Crystal; Symmetry; System; Theory; Remark; r_min(Si–O), charge state q = +3 [Å]
α-quartz GeO₂; P3₁21; point defect Siᵢ; HSE06; "the guest may have taken a host atom's site; this charge state isn't settled"; 1.57